* orthorhombic C2 Cr3 Fe3 Ta6 in Imm2: DFT-PBE max. atomic spin moment ms 1.380 μB